DFT results

[PBE0-D3(BJ) on r2SCAN+rVV10 geometries] Si32C16O48H32 supercell representing OSG (SiCOH) with one CH2 bridge per three oxygen bridges, reaction Si-O + H2O → Si-OH + H-O of one molecule with one Si-O bond, site selected as typical, Si–O distance 1.64 Å, first shell of 2 O and 2 C for the attacked Si and 2 Si for the leaving O, Si–O–Si = 131° (remark: the same calculation in r2SCAN+rVV10 missed its lab check on reaction energies; the glass is a bond-switching model): reaction energy (from the free gas and the empty glass, negative if favourable) = 0.93 eV
[rev-vdW-DF2//r2SCAN+rVV10] amorphous SiO2 with 4.1 OH per 100 Å² of surface, reaction C3H9OSi* + H* → C3H10OSi at a full inhibitor layer of hexamethyldisilazane (bound by SiMe3(NHSiMe3) + H* → SiC3H9* + SiC3H11N; 2.8 per nm²), 1.45 nm² surface unit cell (remark: r2SCAN+rVV10 missed its lab check on layers' densities and losses; one patch of a glass that a learned potential made; the slab has a lower form): reaction energy (to the adsorbed products) = 1.33 eV, reaction energy (to the separated products) = 1.95 eV, desorption energy of the gaseous product = 0.62 eV
[rev-vdW-DF2] cyclo[C(C)CHCHCHCH]* + O* → cyclo[C(C)CCHCHCH]* + OH* on Ru(0001) (remark: not checked against measurements): reaction energy (each species adsorbed separately) = 0.99 eV
[r2SCAN+rVV10//rev-vdW-DF2] H transfer from adsorbed N2H4 to the surface, leaving adsorbed NH2NH, on Ir(111) already bearing 1.2 MeCp ligands per square nanometer, 1.61 nm² surface supercell (remark: not checked against measurements): reaction energy (each species adsorbed separately) = -0.33 eV